Task: estimate the DFT (r2SCAN) result for AsTe (#225).
Answer: formation energy 0.14 eV per atom

Task: estimate the DFT (PBE) result for monoclinic HfO2 (P21/c).
Answer: formation energy -3.56 eV per atom
Experiment gives it a formation enthalpy of -3.9547 eV/atom (monoclinic, 298 K).